DFT results

Within PBE0-D3(BJ), the gas-phase reaction AgCl(PH3) → AgCl + PH3 is found to have an Ag-P bond length to the leaving ligand in the reactant of 2.313 Å, a Wiberg-Mayer bond order to the leaving group (total) of 0.47, a k_rel (relaxed force constant) of the bond undergoing dissociation of 126 N/m, a net Bader charge on the leaving group in the reactant of 0.25 e and a vertical electronic dissociation energy (unrelaxed fragments) of 146 kJ/mol.